First-principles data

crystal & system & method & H-O distance at the transition state (a bond that the reaction forms) [Å] & B-Si distance at the transition state (a bond that the reaction forms) [Å] & Si-H distance at the transition state (a bond that the reaction breaks) [Å] & B-O distance at the transition state (a bond that the reaction breaks) [Å] \\
\hline
dimerized silicon (100)-(2×1) with one Si–H bond per dimer atom & reaction Si-H* + B(OiPr)3 → Si-B(OiPr)2* + iPrOH (ligand exchange on a hydrogen-ended surface), simulation box cross-sectional area: 1.18 nm2 & r2SCAN+rVV10 & 1.01 & 2.85 & 2.27 & 1.53 \\